According to PBEsol, a neutral vacant gallium site (Vac_Ga) (site 2 of 2) in CuGa5Te8 (P-42m, tetragonal) (28-atom supercell, elemental reference states) has a formation energy of 1.94 eV.